Simulation summary

I6In2Th (#14), Te incorporated on the I sublattice / the study of a defect (r2SCAN+rVV10, against HSE06's band edges, with one trapped carrier's self-interaction removed) / defect formation energy E_f (E_F at midgap, most favorable chemical potentials) 0.57 eV
HfZrN2IBr (P2), C on N's site / the study of a defect (r2SCAN+rVV10, against HSE06's band edges) / defect formation energy E_f (E_F at midgap, most favorable chemical potentials) 1.90 eV
Be3MgPo2Te2 (#25), H at an interstitial site / the study of a defect (r2SCAN+rVV10, against HSE06's band edges) / defect formation energy E_f (E_F at midgap, most favorable chemical potentials) 1.32 eV
BeCu2GeS4 (#31), P incorporated on the S sublattice / the study of a defect (r2SCAN, against HSE06's band edges) / defect formation energy E_f (E_F at midgap, most favorable chemical potentials) 0.90 eV
MgO4Sc2 (#227), H at an interstitial site / the study of a defect (r2SCAN, against HSE06's band edges) / defect formation energy E_f (E_F at midgap, most favorable chemical potentials) 1.12 eV
AcAlO6SrTi (#216), Au at an interstitial site / the study of a defect (r2SCAN, against HSE06's band edges) / defect formation energy E_f (E_F at midgap, most favorable chemical potentials) 8.28 eV / Au_i formation energy (E_F at midgap, elemental Au reference) 8.28 eV
Ag4S6SnTi (#143), Cl incorporated on the S sublattice / the study of a defect (r2SCAN+rVV10, against HSE06's band edges) / defect formation energy E_f (E_F at midgap, most favorable chemical potentials) -0.30 eV
calcite-type AlBO3 (#167), Ni at an interstitial site / the study of a defect (r2SCAN, against HSE06's band edges) / defect formation energy E_f (E_F at midgap, most favorable chemical potentials) 6.59 eV / Ni_i formation energy (E_F at midgap, elemental Ni reference) 6.59 eV
K2SeCl4 (I4/mmm), S on Cl's site / the study of a defect (r2SCAN+rVV10, against HSE06's band edges) / defect formation energy E_f (E_F at midgap, most favorable chemical potentials) 0.90 eV
Br3PSr3 (#214), Rb incorporated on the Sr sublattice / the study of a defect (r2SCAN+rVV10, against HSE06's band edges, with one trapped carrier's self-interaction removed) / defect formation energy E_f (E_F at midgap, most favorable chemical potentials) 1.43 eV
CdN2Si (#33), Cl at an interstitial site / the study of a defect (r2SCAN, against HSE06's band edges) / defect formation energy E_f (E_F at midgap, most favorable chemical potentials) 6.78 eV / Cl_i formation energy (E_F at midgap, elemental Cl reference) 4.72 eV
Ba3Bi4Br6I6Sr9 (#123), H at an interstitial site / the study of a defect (r2SCAN, against HSE06's band edges) / defect formation energy E_f (E_F at midgap, most favorable chemical potentials) 1.07 eV
vigezzite (CaNb2O6), H at an interstitial site / the study of a defect (r2SCAN, against HSE06's band edges, with one trapped carrier's self-interaction removed) / defect formation energy E_f (E_F at midgap, most favorable chemical potentials) -0.65 eV
AlBeCuHgTe4 (#82), Cu vacancy / the study of a defect (r2SCAN, against HSE06's band edges) / defect formation energy E_f (E_F at midgap, most favorable chemical potentials) -0.35 eV
AlNbO3 (P-62m), interstitial H / the study of a defect (r2SCAN, against HSE06's band edges) / defect formation energy E_f (E_F at midgap, most favorable chemical potentials) 1.98 eV
Be8Cd7PbTe16 (#81), H at an interstitial site / the study of a defect (r2SCAN+rVV10, against HSE06's band edges) / defect formation energy E_f (E_F at midgap, most favorable chemical potentials) 0.67 eV
AgInO6Si2 (#15), Cd incorporated on the In sublattice / the study of a defect (r2SCAN, against HSE06's band edges, with one trapped carrier's self-interaction removed) / defect formation energy E_f (E_F at midgap, most favorable chemical potentials) 0.15 eV
Cd5GaGe3Li7O16 (#1), Li vacancy / the study of a defect (r2SCAN, against HSE06's band edges, with one trapped carrier's self-interaction removed) / defect formation energy E_f (E_F at midgap, most favorable chemical potentials) 1.82 eV
Cd2ISb (#122), H at an interstitial site / the study of a defect (r2SCAN+rVV10, against HSE06's band edges) / defect formation energy E_f (E_F at midgap, most favorable chemical potentials) 1.35 eV
AlP (#61), Mg incorporated on the Al sublattice / the study of a defect (r2SCAN, against HSE06's band edges, with one trapped carrier's self-interaction removed) / defect formation energy E_f (E_F at midgap, most favorable chemical potentials) 0.45 eV
Mo3Nb4O14Rb4 (#174), H at an interstitial site / the study of a defect (r2SCAN, against HSE06's band edges) / defect formation energy E_f (E_F at midgap, most favorable chemical potentials) 2.20 eV
Cd2In4Li3NaS10 (#4), Zn incorporated on the In sublattice / the study of a defect (r2SCAN+rVV10, against HSE06's band edges, with one trapped carrier's self-interaction removed) / defect formation energy E_f (E_F at midgap, most favorable chemical potentials) 0.51 eV
Be2MgTe5Zn2 (#5), H at an interstitial site / the study of a defect (r2SCAN, against HSE06's band edges) / defect formation energy E_f (E_F at midgap, most favorable chemical potentials) 1.48 eV
As4Cu4S3SeSi4 (#8), H at an interstitial site / the study of a defect (r2SCAN, against HSE06's band edges) / defect formation energy E_f (E_F at midgap, most favorable chemical potentials) 1.58 eV